[HSEsol] Ca2Cd2TeSe3 (C2): enthalpy of formation = -1.23 eV atom⁻¹